Simulation summary

Within r²SCAN, rhombohedral Ba2MgAg6Ga in R-3m is found to have a magnitude of e²qQ/h at the Ga site of 21.4 MHz and a highest Ga NQR frequency of 10.7 MHz.